First-principles data

PBEsol predicts that Cd3Zn3S2Se4 (space group Pm) (+0.8% biaxial strain in the (001) plane) has an effective mass of electrons of 0.09 m_e. r²SCAN predicts that AlScY<sub>6</sub>N<sub>8</sub> (space group P2/m) (remark: doubtful) has an effective mass of electrons of 0.25 m_e. rev-vdW-DF2 gives Pb<sub>2</sub>GeI<sub>6</sub> (space group R-3m) an effective mass of electrons of 0.40 m_e. PBEsol predicts that elpasolite GaKCs<sub>2</sub>F<sub>6</sub> (+2% uniaxial strain along [001]) has an effective mass of electrons of 0.48 m_e. TASK predicts that mercury selenide (space group P3<sub>2</sub>21) (+2.4% uniaxial strain along [1-100], other dimensions held) has an effective mass of electrons of 0.53 m_e. When unstrained HgSe (F-43m) is measured, the electron mass is 0.03 m_e (density-of-states). mBJ predicts that Al<sub>4</sub>GaN<sub>5</sub> (space group I4/m) (remark: doubtful) has an effective mass of electrons of 0.46 m_e. mTASK predicts that Bi<sub>2</sub>UO<sub>6</sub> (space group P-3m1) (+2% biaxial strain in the (0001) plane) has an effective mass of electrons of 3.51 m_e. HISS+SOC gives Au<sub>2</sub>LuYBa<sub>2</sub>Te<sub>6</sub> (space group C2/m) an effective mass of electrons of 0.63 m_e. AM05 predicts that Al2SSe2 (space group I41md) (at 1 GPa) has an effective mass of electrons of 0.43 m_e. LDA predicts that Al<sub>2</sub>SiO<sub>5</sub> (space group Cmcm) (on the lattice of Al2TiO5) has an effective mass of electrons of 0.38 m_e. LDA gives C<sub>4</sub>F<sub>6</sub> (space group R-3m) (remark: doubtful) an effective mass of electrons of 4.75 m_e. vdW-DF3-opt1 gives C<sub>6</sub>H<sub>10</sub>BrNPbS<sub>2</sub> (space group P-1) an effective mass of electrons of 1.41 m_e.